Relaxed structures from a DFT study of these cases:
- a Se vacancy with added 2 H near the interface of amorphous Al2O3 on monolayer WSe2
- a Se vacancy near the interface of amorphous Al2O3 on monolayer WSe2

They can include metastable forms and reference structures, such as a clean host or a free molecule. Learned potentials proposed many of the starting structures, and made any amorphous part.

A periodic cell (Al64H10O100Se31W16, charge +1, net moment 1 μB), relaxed in r2SCAN+rVV10:
221
Lattice="13.1978 0 0 0 11.4296 0 0 0 19.3007" pbc="T T T"
Se 0.855 0.989 1.535
Se 4.085 0.986 1.541
Se 7.356 1.004 1.5
Se 10.68 0.97 1.527
Se 4.086 6.674 1.539
Se 2.426 9.542 1.532
Se 5.739 9.548 1.526
Se 12.337 9.547 1.512
Se 9.03 9.565 1.52
Se 5.731 3.845 1.563
Se 9.054 3.847 1.609
Se 2.442 3.852 1.551
Se 0.757 6.68 1.591
Se 7.415 6.677 1.567
Se 10.683 6.723 1.63
Se 12.282 3.841 1.673
W 12.407 0.055 3.146
W 2.459 0.019 3.218
W 5.737 0.04 3.201
W 8.968 0.09 3.158
W 0.832 2.892 3.24
W 4.075 2.883 3.228
W 7.384 2.88 3.227
W 2.442 5.736 3.232
W 5.741 5.75 3.228
W 0.775 8.62 3.218
W 4.083 8.587 3.186
W 7.393 8.611 3.198
W 10.682 8.673 3.237
W 10.607 2.765 3.297
W 9.044 5.739 3.282
W 12.311 5.76 3.297
H 11.62 1.368 4.103
H 9.83 1.304 4.231
Se 5.721 9.551 4.847
Se 9.019 9.645 4.849
Se 0.81 0.981 4.877
Se 4.097 0.973 4.89
Se 7.366 0.987 4.894
Se 2.447 3.844 4.923
Se 5.731 3.841 4.895
Se 12.307 3.784 4.93
Se 0.794 6.713 4.898
Se 4.092 6.701 4.882
Se 7.379 6.724 4.905
Se 10.674 6.762 4.941
Se 2.457 9.534 4.869
Se 12.323 9.658 4.878
Se 9.013 3.795 4.956
H 1.403 7.567 7.047
H 1.657 11.31 7.232
H 9.524 6.266 7.489
O 12.277 0.566 7.661
H 7.416 8.429 7.79
O 6.946 9.283 7.792
O 9.682 10.25 7.784
O 1.449 10.555 7.801
O 1.376 2.143 7.892
O 9.433 5.419 7.931
O 1.315 7.628 8.011
Al 10.591 0.374 8.142
O 6.84 6.096 8.123
O 4.196 7.465 8.117
O 9.065 1.12 8.203
O 6.574 0.389 8.268
O 11.642 3.226 8.331
O 7.04 3.359 8.312
O 12.011 5.991 8.32
O 12.106 8.943 8.327
O 4.254 1.895 8.391
Al 12.938 2.141 8.442
Al 7.992 10.831 8.369
O 4.364 4.694 8.524
Al 5.292 8.895 8.503
O 4.188 10.259 8.596
Al 12.973 10.538 8.579
Al 5.345 3.256 8.705
Al 12.849 7.37 8.731
Al 10.899 4.727 8.833
Al 7.915 4.935 8.81
Al 5.338 6.265 8.893
Al 5.023 0.37 8.974
Al 2.581 1.968 9.076
Al 8.233 2.314 9.109
Al 2.711 7.292 9.059
Al 10.543 9.394 9.056
Al 2.412 10.241 9.361
O 9.29 3.678 9.53
O 11.329 10.987 9.662
O 5.911 7.974 9.834
O 2.274 5.805 9.864
O 9.718 8.158 9.879
O 2.669 0.436 10.017
O 0.689 10.032 10.015
O 8.315 10.44 10.107
O 13.117 1.688 10.212
Al 3.569 4.568 10.192
O 2.861 8.637 10.22
O 2.43 3.145 10.417
O 5.243 3.339 10.529
O 0.083 7.382 10.479
O 7.691 1.696 10.635
O 4.88 5.875 10.649
O 5.066 0.577 10.718
O 7.56 4.983 10.657
O 10.613 5.469 10.65
Al 0.972 5.93 11.127
Al 8.478 8.915 11.126
Al 11.923 0.68 11.158
Al 9.197 4.399 11.24
O 0.024 4.406 11.261
Al 10.652 7.21 11.292
Al 13.146 9.163 11.384
Al 8.512 0.238 11.451
Al 6.099 1.764 11.549
Al 0.867 2.743 11.502
Al 5.711 7.613 11.512
Al 5.985 4.704 11.589
Al 3.487 0.55 11.662
O 10.199 0.883 11.652
O 11.416 8.814 11.7
O 9.038 7.412 11.987
Al 2.957 8.619 12.012
O 6.854 8.883 12.039
O 10.404 3.427 12.156
Al 11.691 4.675 12.178
O 12.602 10.785 12.246
O 3.574 10.306 12.411
O 1.836 0.956 12.545
O 1.98 6.169 12.495
O 9.033 10.046 12.49
O 7.017 0.393 12.559
O 12.524 1.801 12.639
O 6.565 3.243 12.644
O 6.406 6.306 12.649
O 4.344 7.741 12.647
O 1.274 8.822 12.555
O 11.632 6.427 12.662
O 4.279 1.836 12.795
O 4.477 4.721 13.03
O 1.762 3.411 13.063
O 8.713 5.057 13.127
Al 10.791 9.953 13.074
Al 10.552 1.877 13.224
Al 8.068 6.696 13.175
Al 0.284 0.455 13.48
Al 7.33 9.603 13.622
Al 2.605 5.068 13.717
O 8.697 2.155 13.787
O 12.188 4.243 13.834
Al 4.97 6.421 13.819
Al 2.709 1.913 13.89
Al 5.162 3.167 13.918
Al 7.91 3.72 13.886
O 10.777 0.036 14.05
Al 7.471 0.955 14.146
Al 3.92 10.334 14.142
Al 11.784 7.021 14.296
Al 1.151 8.926 14.295
Al 0.457 3.511 14.372
O 7.864 7.986 14.368
O 10.948 8.643 14.378
O 5.549 9.913 14.638
O 0.463 10.504 14.717
O 3.536 6.152 14.846
O 7.898 10.829 14.8
O 3.3 0.416 14.87
O 0.905 1.82 14.858
O 6.106 1.767 14.934
O 6.525 4.27 14.864
O 2.849 9.06 14.857
O 10.959 2.277 14.984
O 3.63 3.158 14.956
O 1.382 4.865 15.044
O 0.19 7.598 14.957
Al 11.187 4.021 15.329
O 11.085 5.908 15.496
O 5.82 6.91 15.471
Al 10.612 0.606 15.736
O 9.396 4.143 15.941
Al 7.539 7.597 16.109
Al 10.539 8.902 16.122
O 12.776 3.573 16.259
O 8.939 1.162 16.427
Al 4.368 6.395 16.359
Al 5.738 10.109 16.417
O 9.387 7.665 16.542
O 9.902 10.434 16.543
Al 0.167 10.531 16.544
Al 3.185 0.487 16.642
O 12.213 0.477 16.555
Al 6.598 4.666 16.567
Al 8.212 10.872 16.552
Al 6.054 1.729 16.707
Al 0.243 1.811 16.651
Al 3.595 3.451 16.716
Al 0.865 4.784 16.717
Al 9.635 5.894 16.688
Al 3.002 8.925 16.674
Al 0.161 7.766 16.78
O 7.156 9.18 16.842
O 7.747 5.938 16.906
O 12.126 9.03 16.896
Al 8.942 2.786 17.021
O 4.824 4.758 17.005
O 1.317 9.133 17.027
O 4.04 10.354 16.98
O 6.57 0.117 17.098
O 1.48 0.47 17.087
O 4.303 1.839 17.169
O 7.129 3.068 17.268
O 2.011 3.616 17.377
O 3.716 7.568 17.381
O 0.342 6.229 17.492
O 10.206 2.84 18.238
O 10.473 5.452 18.184
H 11.392 5.753 18.203
H 11.751 2.343 18.339
O 12.752 2.146 18.406
H 10.399 3.806 18.386
H 13.142 2.907 18.859

A periodic cell (Al64H10O100Se31W16, charge +1, net moment 1 μB), relaxed in r2SCAN+rVV10:
221
Lattice="13.1978 0 0 0 11.4296 0 0 0 19.3007" pbc="T T T"
Se 7.027 0.875 1.535
Se 10.317 0.908 1.531
Se 8.685 3.762 1.542
Se 8.665 9.421 1.506
Se 3.714 0.879 1.591
Se 2.107 3.749 1.577
Se 5.402 3.714 1.597
Se 12.018 3.818 1.585
Se 0.428 6.634 1.592
Se 3.733 6.58 1.559
Se 7.031 6.573 1.554
Se 10.328 6.617 1.591
Se 2.067 9.471 1.583
Se 5.369 9.457 1.557
Se 11.972 9.51 1.58
Se 0.403 0.863 1.658
W 7.095 2.754 3.239
W 10.388 2.842 3.177
W 5.392 5.639 3.239
W 8.684 5.638 3.244
W 2.086 5.65 3.246
W 3.729 8.484 3.222
W 7.03 8.484 3.211
W 10.322 8.526 3.227
W 8.695 11.282 3.161
W 5.396 11.363 3.235
W 0.464 2.834 3.258
W 3.733 2.781 3.263
W 11.982 5.682 3.269
W 0.411 8.539 3.256
W 2.086 11.352 3.278
W 11.844 11.385 3.294
H 11.134 1.502 4.134
H 10.173 11.422 4.226
Se 7.122 0.843 4.881
Se 0.389 0.9 4.909
Se 3.754 0.879 4.934
Se 5.426 3.718 4.904
Se 8.749 3.69 4.901
Se 2.102 3.756 4.942
Se 11.992 3.763 4.926
Se 0.433 6.619 4.918
Se 3.742 6.587 4.904
Se 7.034 6.593 4.904
Se 10.317 6.631 4.912
Se 2.098 9.43 4.907
Se 5.379 9.442 4.88
Se 8.663 9.438 4.877
Se 11.93 9.488 4.941
H 1.51 8.18 7.162
H 1.752 11.305 7.236
H 9.609 6.266 7.471
O 12.362 0.592 7.688
H 7.496 8.458 7.769
O 7.027 9.312 7.775
O 9.771 10.268 7.764
O 1.535 10.561 7.817
O 1.465 2.143 7.887
O 9.522 5.427 7.929
O 1.411 7.668 7.976
Al 10.675 0.39 8.146
O 6.938 6.125 8.131
O 4.294 7.496 8.098
O 9.152 1.139 8.197
O 6.664 0.412 8.277
O 11.747 3.262 8.335
O 7.131 3.382 8.306
O 12.091 6.027 8.313
O 12.211 8.977 8.32
O 4.346 1.919 8.387
Al 13.031 2.165 8.449
Al 8.081 10.853 8.362
O 4.457 4.722 8.514
Al 5.379 8.925 8.493
O 4.272 10.287 8.599
Al 13.058 10.575 8.611
Al 5.436 3.282 8.699
Al 12.948 7.398 8.71
Al 10.991 4.755 8.832
Al 8.006 4.954 8.811
Al 5.431 6.295 8.889
Al 5.111 0.396 8.976
Al 2.804 7.326 9.028
Al 10.635 9.409 9.036
Al 2.674 1.993 9.069
Al 8.321 2.335 9.105
Al 2.506 10.267 9.382
O 9.382 3.694 9.531
O 11.411 10.998 9.668
O 2.346 5.838 9.819
O 5.994 8.003 9.828
O 9.819 8.177 9.871
O 2.762 0.467 10.02
O 0.783 10.066 10.035
O 8.415 10.461 10.099
O 0.011 1.707 10.214
Al 3.647 4.607 10.17
O 2.954 8.654 10.216
O 2.517 3.18 10.401
O 5.339 3.359 10.522
O 0.168 7.406 10.465
O 7.784 1.715 10.631
O 10.706 5.489 10.647
O 4.961 5.899 10.641
O 5.159 0.597 10.72
O 7.652 5.003 10.654
Al 1.063 5.957 11.105
Al 8.582 8.939 11.122
Al 12.014 0.705 11.165
Al 9.29 4.419 11.237
O 0.119 4.432 11.253
Al 10.753 7.233 11.284
Al 8.607 0.259 11.446
Al 0.038 9.183 11.389
Al 6.192 1.788 11.544
Al 0.962 2.77 11.498
Al 5.809 7.646 11.508
Al 6.07 4.726 11.582
Al 3.582 0.573 11.664
O 10.292 0.908 11.652
O 11.509 8.837 11.703
O 9.139 7.435 11.98
Al 3.048 8.626 12.009
O 6.956 8.91 12.031
O 10.499 3.45 12.154
Al 11.785 4.699 12.171
O 12.692 10.808 12.252
O 3.663 10.324 12.403
O 1.933 0.98 12.542
O 2.099 6.192 12.457
O 9.131 10.071 12.486
O 7.114 0.415 12.556
O 12.62 1.825 12.638
O 6.66 3.266 12.64
O 6.504 6.333 12.638
O 4.446 7.768 12.647
O 1.365 8.837 12.555
O 11.735 6.453 12.654
O 4.375 1.86 12.791
O 4.579 4.746 13.026
O 1.862 3.439 13.052
O 8.809 5.081 13.121
Al 10.888 9.982 13.074
Al 10.644 1.903 13.226
Al 8.165 6.721 13.167
Al 0.383 0.483 13.478
Al 7.431 9.63 13.617
Al 2.708 5.098 13.699
O 8.793 2.181 13.786
O 12.286 4.266 13.824
Al 5.075 6.447 13.814
Al 2.807 1.939 13.887
Al 5.261 3.191 13.916
Al 8.004 3.744 13.878
O 10.871 0.064 14.052
Al 7.567 0.98 14.142
Al 4.019 10.356 14.133
Al 11.883 7.052 14.286
Al 1.249 8.958 14.295
Al 0.557 3.542 14.362
O 7.965 8.011 14.361
O 11.048 8.673 14.377
O 5.65 9.938 14.628
O 0.563 10.535 14.716
O 1.01 1.851 14.85
O 3.637 6.179 14.836
O 7.999 10.856 14.797
O 3.402 0.439 14.864
O 6.205 1.793 14.932
O 6.625 4.297 14.86
O 2.949 9.084 14.851
O 11.059 2.305 14.982
O 3.73 3.181 14.952
O 1.481 4.902 15.023
O 0.288 7.628 14.952
Al 11.288 4.049 15.322
O 11.183 5.936 15.479
O 5.923 6.934 15.465
Al 10.714 0.637 15.739
O 9.502 4.169 15.946
Al 7.643 7.622 16.104
Al 10.643 8.931 16.121
O 12.883 3.605 16.241
O 9.043 1.192 16.432
Al 4.469 6.42 16.351
Al 5.842 10.135 16.408
O 9.491 7.693 16.54
O 10.005 10.462 16.545
Al 0.272 10.564 16.544
Al 8.315 10.901 16.549
Al 3.291 0.512 16.636
O 12.318 0.513 16.557
Al 0.353 1.843 16.639
Al 6.703 4.693 16.563
Al 6.158 1.756 16.707
Al 3.701 3.477 16.711
Al 0.971 4.818 16.698
Al 9.744 5.922 16.68
Al 3.106 8.95 16.666
Al 0.263 7.798 16.773
O 7.258 9.205 16.836
O 7.853 5.965 16.901
O 12.229 9.061 16.895
Al 9.048 2.815 17.029
O 4.928 4.785 16.998
O 1.421 9.162 17.019
O 4.144 10.378 16.972
O 6.672 0.142 17.091
O 1.586 0.499 17.08
O 4.406 1.864 17.166
O 7.231 3.096 17.265
O 2.116 3.652 17.362
O 3.817 7.592 17.374
O 0.446 6.258 17.48
O 10.613 5.481 18.158
H 11.534 5.778 18.163
O 10.308 2.873 18.251
O 12.896 2.203 18.395
H 11.898 2.405 18.35
H 10.504 3.839 18.388
H 0.124 2.946 18.843

A periodic cell (Al64H10O100Se31W16, charge +1, net moment 1 μB), relaxed in r2SCAN+rVV10:
221
Lattice="13.1978 0 0 0 11.4296 0 0 0 19.3007" pbc="T T T"
Se 0.575 0.818 1.549
Se 7.099 0.839 1.549
Se 10.396 0.827 1.472
Se 12.057 9.373 1.505
Se 3.811 0.829 1.579
Se 2.126 3.683 1.593
Se 5.434 3.69 1.587
Se 8.74 3.716 1.573
Se 11.999 3.729 1.643
Se 0.475 6.529 1.597
Se 3.79 6.519 1.567
Se 7.109 6.548 1.585
Se 10.383 6.577 1.629
Se 2.151 9.384 1.565
Se 5.455 9.406 1.566
Se 8.744 9.445 1.56
W 12.078 11.272 3.129
W 7.111 2.736 3.24
W 10.284 2.672 3.235
W 3.804 8.427 3.222
W 0.481 8.453 3.235
W 7.109 8.471 3.233
W 10.402 8.514 3.241
W 2.176 11.287 3.244
W 5.466 11.317 3.245
W 8.771 11.403 3.196
W 0.491 2.715 3.264
W 3.782 2.728 3.258
W 2.136 5.584 3.256
W 5.448 5.599 3.25
W 8.744 5.592 3.281
W 12.023 5.621 3.296
H 11.9 1.711 3.371
H 9.881 1.141 4.245
Se 0.489 0.782 4.896
Se 3.81 0.825 4.924
Se 7.136 0.85 4.911
Se 2.125 3.678 4.935
Se 5.447 3.686 4.913
Se 11.974 3.663 4.94
Se 3.795 6.535 4.912
Se 0.489 6.554 4.93
Se 7.094 6.572 4.921
Se 10.379 6.611 4.933
Se 2.163 9.367 4.885
Se 5.444 9.399 4.893
Se 8.762 9.5 4.868
Se 12.026 9.484 4.897
Se 8.728 3.658 4.954
H 1.498 8.194 7.162
H 1.753 11.287 7.213
H 9.596 6.279 7.47
O 12.353 0.605 7.677
H 7.491 8.476 7.765
O 7.02 9.329 7.777
O 9.761 10.284 7.766
O 1.527 10.558 7.809
O 1.451 2.16 7.882
O 9.507 5.439 7.926
O 1.397 7.678 7.974
Al 10.665 0.406 8.139
O 6.923 6.136 8.13
O 4.281 7.51 8.096
O 9.141 1.155 8.195
O 6.653 0.429 8.275
O 11.73 3.271 8.339
O 7.117 3.395 8.305
O 12.079 6.037 8.313
O 12.197 8.989 8.317
O 4.332 1.933 8.384
Al 13.018 2.178 8.444
Al 8.071 10.869 8.361
O 4.443 4.736 8.512
Al 5.37 8.938 8.49
O 4.263 10.3 8.596
Al 13.048 10.586 8.6
Al 5.422 3.296 8.698
Al 12.934 7.41 8.707
Al 10.977 4.767 8.832
Al 7.991 4.967 8.811
Al 5.417 6.309 8.887
Al 5.1 0.41 8.974
Al 2.791 7.339 9.026
Al 10.624 9.425 9.037
Al 2.66 2.006 9.065
Al 8.307 2.348 9.103
Al 2.495 10.279 9.378
O 9.366 3.708 9.53
O 11.402 11.016 9.662
O 2.333 5.852 9.817
O 5.982 8.015 9.825
O 9.804 8.193 9.868
O 2.748 0.48 10.015
O 0.771 10.082 10.029
O 8.402 10.476 10.098
O 0 1.721 10.211
Al 3.634 4.62 10.168
O 2.942 8.668 10.213
O 2.503 3.192 10.398
O 5.323 3.374 10.52
O 0.154 7.42 10.462
O 7.77 1.73 10.63
O 10.691 5.504 10.645
O 4.946 5.913 10.639
O 5.145 0.612 10.717
O 7.637 5.017 10.653
Al 1.049 5.971 11.103
Al 8.567 8.954 11.119
Al 12.001 0.719 11.159
Al 9.274 4.434 11.236
O 0.105 4.446 11.251
Al 10.738 7.247 11.28
Al 8.593 0.274 11.444
Al 0.024 9.198 11.383
Al 6.178 1.803 11.542
Al 0.949 2.784 11.495
Al 5.794 7.66 11.505
O 10.279 0.922 11.649
Al 6.056 4.741 11.581
Al 3.567 0.588 11.661
O 11.495 8.852 11.697
O 9.124 7.45 11.978
Al 3.034 8.641 12.007
O 6.941 8.925 12.028
O 10.484 3.465 12.152
Al 11.771 4.713 12.168
O 12.678 10.823 12.248
O 3.648 10.339 12.401
O 1.918 0.996 12.539
O 2.083 6.206 12.456
O 9.116 10.085 12.484
O 7.099 0.428 12.554
O 12.605 1.84 12.634
O 6.645 3.281 12.638
O 6.489 6.348 12.636
O 4.431 7.783 12.644
O 1.351 8.852 12.551
O 11.72 6.467 12.651
O 4.36 1.875 12.789
O 4.564 4.761 13.024
O 1.847 3.453 13.051
O 8.794 5.096 13.119
Al 10.875 9.997 13.069
Al 10.631 1.917 13.222
Al 8.15 6.736 13.165
Al 0.367 0.498 13.474
Al 7.416 9.646 13.613
Al 2.693 5.112 13.697
O 8.779 2.195 13.783
O 12.272 4.281 13.822
Al 5.059 6.462 13.812
Al 2.792 1.954 13.885
Al 5.246 3.206 13.913
Al 7.991 3.759 13.877
O 10.857 0.079 14.049
Al 7.553 0.994 14.14
Al 4.003 10.371 14.131
Al 11.868 7.066 14.283
Al 1.234 8.973 14.291
Al 0.542 3.556 14.361
O 7.948 8.026 14.358
O 11.033 8.687 14.372
O 5.634 9.954 14.626
O 0.548 10.55 14.712
O 0.993 1.866 14.848
O 3.621 6.194 14.834
O 2.933 9.099 14.849
O 7.983 10.87 14.796
O 3.385 0.455 14.862
O 6.19 1.808 14.929
O 3.714 3.197 14.95
O 6.609 4.311 14.857
O 0.273 7.643 14.948
O 11.043 2.32 14.979
O 1.466 4.916 15.022
Al 11.272 4.064 15.319
O 11.167 5.95 15.477
O 5.906 6.949 15.463
Al 10.697 0.651 15.735
O 9.484 4.184 15.938
Al 7.626 7.638 16.1
Al 10.626 8.947 16.116
O 12.867 3.621 16.241
Al 4.452 6.435 16.349
O 9.026 1.206 16.428
Al 5.825 10.151 16.405
O 9.475 7.708 16.534
O 9.989 10.477 16.541
Al 0.255 10.579 16.539
Al 8.298 10.915 16.547
Al 3.273 0.528 16.634
O 12.301 0.527 16.554
Al 0.333 1.859 16.64
Al 6.685 4.709 16.559
Al 6.141 1.772 16.703
Al 3.684 3.493 16.709
Al 0.955 4.834 16.698
Al 9.727 5.937 16.675
Al 3.089 8.966 16.665
Al 0.246 7.814 16.77
O 7.241 9.22 16.834
O 7.837 5.98 16.897
O 12.213 9.077 16.889
Al 9.03 2.83 17.022
O 4.912 4.8 16.996
O 1.404 9.179 17.017
O 4.127 10.394 16.97
O 6.655 0.158 17.09
O 1.568 0.516 17.078
O 4.389 1.88 17.164
O 7.214 3.112 17.263
O 2.1 3.668 17.363
O 3.8 7.608 17.372
O 0.43 6.275 17.477
O 10.285 2.891 18.248
O 10.588 5.494 18.156
H 11.507 5.795 18.171
H 11.861 2.414 18.344
O 12.86 2.214 18.394
H 10.484 3.857 18.385
H 0.076 2.958 18.852

A periodic cell (Al64H10O100Se31W16, charge +1, net moment 1 μB), relaxed in r2SCAN+rVV10:
221
Lattice="13.1978 0 0 0 11.4296 0 0 0 19.3007" pbc="T T T"
Se 10.594 0.935 1.477
Se 7.228 0.962 1.499
Se 5.617 9.505 1.534
Se 8.923 9.476 1.482
Se 0.701 0.924 1.579
Se 3.958 0.942 1.568
Se 2.336 3.802 1.578
Se 5.643 3.794 1.586
Se 8.959 3.822 1.605
Se 12.217 3.852 1.608
Se 3.98 6.63 1.556
Se 7.295 6.631 1.566
Se 0.66 6.668 1.605
Se 10.586 6.686 1.623
Se 2.311 9.514 1.569
Se 12.232 9.56 1.571
W 8.891 11.382 3.102
W 12.206 0.084 3.209
W 0.675 2.849 3.244
W 3.985 2.84 3.249
W 7.293 2.825 3.247
W 10.673 2.781 3.239
W 2.334 5.703 3.245
W 5.641 5.702 3.243
W 3.977 8.542 3.207
W 7.283 8.563 3.198
W 10.57 8.62 3.237
W 5.621 11.413 3.211
W 8.941 5.722 3.274
W 12.216 5.715 3.296
W 0.662 8.59 3.25
W 2.331 11.417 3.254
H 9.078 1.814 3.369
H 11.101 1.259 4.254
Se 3.993 0.934 4.913
Se 7.302 0.892 4.892
Se 0.656 0.961 4.903
Se 2.332 3.796 4.92
Se 5.65 3.791 4.914
Se 8.986 3.772 4.931
Se 0.684 6.673 4.915
Se 3.987 6.651 4.899
Se 7.279 6.683 4.911
Se 10.574 6.719 4.937
Se 2.349 9.495 4.896
Se 5.62 9.502 4.861
Se 8.919 9.579 4.855
Se 12.19 9.625 4.895
Se 12.238 3.767 4.956
H 1.452 7.779 7.057
H 1.674 11.339 7.247
H 9.548 6.271 7.481
O 12.299 0.579 7.667
H 7.441 8.443 7.779
O 6.97 9.297 7.782
O 9.706 10.258 7.774
O 1.471 10.571 7.802
O 1.4 2.143 7.889
O 9.458 5.427 7.929
O 1.346 7.658 8.01
Al 10.613 0.38 8.137
O 6.867 6.107 8.121
O 4.225 7.479 8.11
O 9.089 1.129 8.199
O 6.598 0.401 8.268
O 11.674 3.245 8.326
O 7.065 3.369 8.307
O 12.033 6.007 8.312
O 12.135 8.957 8.322
O 4.28 1.907 8.388
Al 12.963 2.151 8.443
Al 8.017 10.842 8.363
O 4.391 4.707 8.519
Al 5.318 8.909 8.497
O 4.211 10.271 8.592
Al 12.996 10.553 8.585
Al 5.371 3.268 8.702
Al 12.878 7.384 8.72
Al 10.926 4.741 8.829
Al 7.941 4.944 8.807
Al 5.365 6.278 8.888
Al 5.046 0.381 8.972
Al 10.568 9.402 9.046
Al 2.607 1.979 9.072
Al 8.257 2.324 9.105
Al 2.742 7.307 9.053
Al 2.437 10.252 9.362
O 9.315 3.686 9.526
O 11.351 10.994 9.66
O 5.938 7.987 9.828
O 2.296 5.819 9.85
O 9.745 8.167 9.873
O 2.695 0.449 10.015
O 0.715 10.046 10.018
O 8.341 10.45 10.101
O 13.141 1.698 10.211
Al 3.592 4.583 10.184
O 2.89 8.649 10.22
O 2.454 3.159 10.409
O 5.268 3.351 10.525
O 0.11 7.393 10.47
O 7.716 1.706 10.631
O 10.639 5.479 10.645
O 4.904 5.888 10.644
O 5.092 0.587 10.716
O 7.586 4.992 10.652
Al 0.998 5.942 11.118
Al 8.505 8.926 11.121
Al 11.947 0.691 11.156
Al 9.223 4.408 11.236
O 0.05 4.418 11.255
Al 10.679 7.22 11.285
Al 8.538 0.247 11.446
Al 13.171 9.172 11.381
Al 6.125 1.775 11.546
Al 0.894 2.756 11.497
Al 5.738 7.626 11.507
O 10.224 0.894 11.648
Al 6.009 4.715 11.585
Al 3.514 0.56 11.66
O 11.442 8.823 11.696
O 9.066 7.422 11.981
Al 2.984 8.628 12.01
O 6.881 8.895 12.034
O 10.43 3.437 12.152
Al 11.717 4.685 12.172
O 12.626 10.794 12.244
O 3.6 10.317 12.408
O 1.864 0.966 12.54
O 2.012 6.179 12.483
O 9.059 10.056 12.484
O 7.044 0.403 12.555
O 12.55 1.81 12.636
O 6.592 3.254 12.641
O 6.434 6.318 12.643
O 4.373 7.753 12.645
O 1.3 8.831 12.552
O 11.66 6.438 12.655
O 4.306 1.847 12.791
O 4.505 4.733 13.026
O 1.79 3.423 13.056
O 8.74 5.068 13.122
Al 10.818 9.965 13.069
Al 10.578 1.887 13.221
Al 8.095 6.707 13.17
Al 0.312 0.466 13.474
Al 7.358 9.615 13.617
Al 2.634 5.081 13.709
O 8.724 2.166 13.784
O 12.215 4.253 13.827
Al 5 6.433 13.815
Al 2.737 1.925 13.886
Al 5.191 3.179 13.915
Al 7.938 3.731 13.882
O 10.802 0.047 14.047
Al 7.498 0.966 14.142
Al 3.948 10.345 14.138
Al 11.812 7.033 14.289
Al 1.179 8.938 14.292
Al 0.485 3.524 14.365
O 7.892 7.998 14.362
O 10.976 8.655 14.373
O 5.578 9.925 14.633
O 0.491 10.516 14.713
O 0.935 1.832 14.85
O 3.565 6.163 14.841
O 7.927 10.841 14.796
O 3.33 0.428 14.866
O 6.134 1.779 14.932
O 6.553 4.282 14.86
O 2.877 9.071 14.852
O 10.986 2.288 14.98
O 3.658 3.169 14.952
O 1.409 4.88 15.033
O 0.217 7.61 14.952
Al 11.215 4.032 15.323
O 11.112 5.919 15.486
O 5.849 6.922 15.466
Al 10.64 0.618 15.733
O 9.424 4.154 15.936
Al 7.568 7.608 16.104
Al 10.568 8.914 16.117
O 12.807 3.585 16.249
O 8.97 1.175 16.428
Al 4.398 6.406 16.355
Al 5.767 10.12 16.412
O 12.242 0.488 16.55
O 9.416 7.677 16.537
O 9.931 10.445 16.54
Al 0.196 10.542 16.54
Al 8.24 10.884 16.548
Al 3.215 0.499 16.638
Al 0.272 1.82 16.637
Al 6.629 4.677 16.563
Al 6.085 1.741 16.706
Al 3.626 3.463 16.712
Al 0.895 4.798 16.707
Al 9.665 5.907 16.68
Al 3.031 8.936 16.669
Al 0.188 7.778 16.774
O 7.185 9.191 16.838
O 7.777 5.95 16.901
O 12.154 9.042 16.891
Al 8.975 2.799 17.021
O 4.856 4.77 17.001
O 1.346 9.143 17.021
O 4.069 10.364 16.975
O 6.599 0.128 17.093
O 1.51 0.481 17.079
O 4.332 1.851 17.166
O 7.16 3.08 17.266
O 2.043 3.635 17.37
O 3.746 7.579 17.377
O 0.367 6.24 17.484
O 10.246 2.859 18.233
O 10.514 5.467 18.17
H 11.434 5.768 18.181
H 11.803 2.373 18.336
O 12.802 2.162 18.394
H 10.434 3.826 18.378
H 0.023 2.913 18.835
